Calculations on the Al0.625Ga0.375As0.6875P0.3125/GaP0.5As0.5 heterojunction, (001) orientation, at the in-plane lattice constant of GaP0.5As0.5 with HSE06 with spin–orbit coupling yield a conduction band lineup (second layer measured from the first layer) of 0.320 eV, a valence band lineup (first layer measured from the second layer) of -0.225 eV, a theoretical Eg(first layer) of 1.910 eV and a theoretical Eg(second layer) of 2.005 eV.

With a dielectric-dependent hybrid with spin–orbit coupling, we obtain for the SrZrO₃/Ba₀.₅Sr₀.₅Zr₀.₅Sn₀.₅O₃ heterojunction, (001) orientation, at the in-plane lattice constant of SrZrO₃ (remark: this method failed a lab check: barrier for electrons) a conduction band lineup (second layer measured from the first layer) of 0.624 eV.

Calculations on the BaGeO₃/SrHfO₃ heterojunction, (001) orientation, at the in-plane lattice constant of NdScO₃ with a dielectric-dependent hybrid with spin–orbit coupling (remark: this method failed a lab check: barrier for electrons) yield a conduction band lineup (second layer measured from the first layer) of 3.908 eV.

Calculations on the GaAs/AlAs heterojunction, (001) orientation, at the in-plane lattice constant of Al₀.₅Ga₀.₅As with HSE06 with spin–orbit coupling yield a conduction band lineup (second layer measured from the first layer) of 0.100 eV, a valence band lineup (first layer measured from the second layer) of 0.594 eV, a theoretical Eg(first layer) of 1.288 eV and a theoretical Eg(second layer) of 1.982 eV. As measured, the interface of GaAs with AlAs has a conduction band offset of 0.29 eV (AlAs's edge is the higher, 300 K) and a valence band offset of 0.44 eV (GaAs's edge is the higher, 300 K).

Calculations on the InP₀.₈₁₂₅As₀.₁₈₇₅/InP₀.₉₃₇₅As₀.₀₆₂₅ heterojunction, (001) orientation, at the in-plane lattice constant of InP with HSE06 with spin–orbit coupling yield a conduction band lineup (second layer measured from the first layer) of 0.059 eV, a valence band lineup (first layer measured from the second layer) of 0.084 eV, a theoretical Eg(first layer) of 1.166 eV and a theoretical Eg(second layer) of 1.309 eV.

With HSE06 with spin–orbit coupling, we obtain for the GaN/Ga₀.₈₇₅Al₀.₁₂₅N heterojunction, (0001) orientation, at the in-plane lattice constant of GaN a conduction band lineup (second layer measured from the first layer) of 0.155 eV, a theoretical Eg(first layer) of 3.223 eV and a theoretical Eg(second layer) of 3.466 eV.

With HSE06 with spin–orbit coupling, we obtain for the In₀.₇₅Ga₀.₂₅As₀.₄₃₇₅P₀.₁₈₇₅Sb₀.₃₇₅/InAs heterojunction, (001) orientation, at the in-plane lattice constant of GaSb a conduction band lineup (second layer measured from the first layer) of -0.295 eV, a valence band lineup (first layer measured from the second layer) of 0.275 eV, a theoretical Eg(first layer) of 0.282 eV and a theoretical Eg(second layer) of 0.263 eV.

With HSE06 with spin–orbit coupling, we obtain for Al0.5Ga0.5N/AlN on AlN(0001) a conduction band lineup (second layer measured from the first layer) of 0.818 eV, a theoretical Eg(first layer) of 4.367 eV and a theoretical Eg(second layer) of 5.636 eV.

With HSE06 with spin–orbit coupling, we obtain for the Cd₀.₆₂₅Mg₀.₃₇₅S₀.₅Se₀.₅/MgS₀.₁₂₅Se₀.₆₂₅Te₀.₂₅ heterojunction, (001) orientation, at the in-plane lattice constant of ZnTe a conduction band lineup (second layer measured from the first layer) of 0.856 eV, a valence band lineup (first layer measured from the second layer) of -0.205 eV, a theoretical Eg(first layer) of 2.253 eV and a theoretical Eg(second layer) of 2.904 eV.

With HSE06 with spin–orbit coupling, we obtain for the Ga0.375Al0.625P/GaP0.6875As0.3125 heterojunction, (110) orientation, at the in-plane lattice constant of Ga0.375Al0.625P a conduction band lineup (second layer measured from the first layer) of 0.348 eV, a valence band lineup (first layer measured from the second layer) of -0.642 eV, a theoretical Eg(first layer) of 2.237 eV and a theoretical Eg(second layer) of 1.944 eV.

Calculations on the InSb₀.₁₈₇₅As₀.₈₁₂₅/Ga₀.₁₈₇₅Al₀.₈₁₂₅Sb heterojunction, (001) orientation, at the in-plane lattice constant of Al₀.₄₃₇₅Ga₀.₅₆₂₅Sb with HSE06 with spin–orbit coupling yield a conduction band lineup (second layer measured from the first layer) of 1.353 eV, a valence band lineup (first layer measured from the second layer) of -0.053 eV, a theoretical Eg(first layer) of 0.109 eV and a theoretical Eg(second layer) of 1.409 eV.

Calculations on the Ge0.09375Si0.90625/Ge0.5625Si0.4375 heterojunction, (001) orientation, at the in-plane lattice constant of Ge0.5625Si0.4375 with HSE06 with spin–orbit coupling yield a conduction band lineup (second layer measured from the first layer) of 0.431 eV, a valence band lineup (first layer measured from the second layer) of -0.250 eV, a theoretical Eg(first layer) of 0.776 eV and a theoretical Eg(second layer) of 0.958 eV.

Calculations on the Ge0.5Si0.5/Ge0.71875Si0.28125 heterojunction, (001) orientation, at the in-plane lattice constant of Ge0.5Si0.5 with HSE06 with spin–orbit coupling yield a conduction band lineup (second layer measured from the first layer) of 0.133 eV, a valence band lineup (first layer measured from the second layer) of -0.231 eV, a theoretical Eg(first layer) of 0.968 eV and a theoretical Eg(second layer) of 0.870 eV.

With HSE06 with spin–orbit coupling, we obtain for the AlSb₀.₅₆₂₅As₀.₄₃₇₅/Al₀.₃₇₅Ga₀.₆₂₅As₀.₄₃₇₅Sb₀.₅₆₂₅ heterojunction, (001) orientation, at the in-plane lattice constant of InP a conduction band lineup (second layer measured from the first layer) of 0.019 eV, a valence band lineup (first layer measured from the second layer) of -0.286 eV, a theoretical Eg(first layer) of 1.480 eV and a theoretical Eg(second layer) of 1.213 eV.

Calculations on the In₀.₁₈₇₅Al₀.₃₁₂₅Ga₀.₅As/ZnSe heterojunction, (110) orientation, at the in-plane lattice constant of Ge with HSE06 with spin–orbit coupling (remark: this method failed a lab check: barrier for electrons) yield a conduction band lineup (second layer measured from the first layer) of -0.138 eV.

Calculations on the Al₀.₀₆₂₅Ga₀.₉₃₇₅As₀.₆₈₇₅P₀.₃₁₂₅/In₀.₅Al₀.₅As₀.₁₂₅P₀.₈₇₅ heterojunction, (001) orientation, at the in-plane lattice constant of GaAs with HSE06 with spin–orbit coupling yield a conduction band lineup (second layer measured from the first layer) of 0.021 eV, a valence band lineup (first layer measured from the second layer) of 0.518 eV, a theoretical Eg(first layer) of 1.616 eV and a theoretical Eg(second layer) of 2.156 eV.

With HSE06 with spin–orbit coupling, we obtain for the Ge₀.₄₀₆₂₅Si₀.₅₉₃₇₅/Ge₀.₆₂₅Si₀.₃₇₅ heterojunction, (001) orientation, at the in-plane lattice constant of Si₀.₇₅Ge₀.₂₅ a conduction band lineup (second layer measured from the first layer) of 0.090 eV, a valence band lineup (first layer measured from the second layer) of -0.227 eV, a theoretical Eg(first layer) of 0.951 eV and a theoretical Eg(second layer) of 0.814 eV.

With HSE06 with spin–orbit coupling, we obtain for the In₀.₁₂₅Ga₀.₈₇₅As₀.₀₆₂₅P₀.₉₃₇₅/AlP heterojunction, (001) orientation, at the in-plane lattice constant of Al₀.₇₅Ga₀.₂₅P a conduction band lineup (second layer measured from the first layer) of -0.573 eV, a valence band lineup (first layer measured from the second layer) of 0.722 eV, a theoretical Eg(first layer) of 2.089 eV and a theoretical Eg(second layer) of 2.239 eV.

With HSE06 with spin–orbit coupling, we obtain for the AlP₀.₂₅As₀.₇₅/Ga₀.₈₇₅In₀.₁₂₅P heterojunction, (001) orientation, at the in-plane lattice constant of Al₀.₄₃₇₅Ga₀.₅₆₂₅As a conduction band lineup (second layer measured from the first layer) of 0.125 eV, a valence band lineup (first layer measured from the second layer) of -0.326 eV, a theoretical Eg(first layer) of 1.931 eV and a theoretical Eg(second layer) of 1.731 eV.

With HSE06 with spin–orbit coupling, we obtain for the ZnTe/InAs heterojunction, (110) orientation, at the in-plane lattice constant of GaSb (remark: this method failed a lab check: barrier for electrons) a conduction band lineup (second layer measured from the first layer) of -1.569 eV.

With HSE06 with spin–orbit coupling, we obtain for the GaAs/GaP₀.₁₂₅As₀.₈₇₅ heterojunction, (001) orientation, at the in-plane lattice constant of GaAs a conduction band lineup (second layer measured from the first layer) of 0.063 eV, a valence band lineup (first layer measured from the second layer) of 0.034 eV, a theoretical Eg(first layer) of 1.304 eV and a theoretical Eg(second layer) of 1.401 eV.

Calculations on GaAs0.5625P0.125Sb0.3125/In0.375Ga0.625As on AlAs0.75Sb0.25(001) with HSE06 with spin–orbit coupling yield a conduction band lineup (second layer measured from the first layer) of -0.404 eV, a valence band lineup (first layer measured from the second layer) of 0.271 eV, a theoretical Eg(first layer) of 0.888 eV and a theoretical Eg(second layer) of 0.754 eV.

With a dielectric-dependent hybrid with spin–orbit coupling, we obtain for the β-In₀.₅Al₀.₅GaO₃/β-Ga₁.₂₅Al₀.₇₅O₃ heterojunction, (001) orientation, at the in-plane lattice constant of β-Ga₂O₃ a conduction band lineup (second layer measured from the first layer) of 0.661 eV, a theoretical Eg(first layer) of 4.815 eV and a theoretical Eg(second layer) of 5.714 eV.

With HSE06 with spin–orbit coupling, we obtain for the ZnO/Zn₀.₈₇₅Mg₀.₁₂₅O heterojunction, (0001) orientation, at the in-plane lattice constant of ZnO a conduction band lineup (second layer measured from the first layer) of 0.167 eV, a theoretical Eg(first layer) of 2.472 eV and a theoretical Eg(second layer) of 2.743 eV.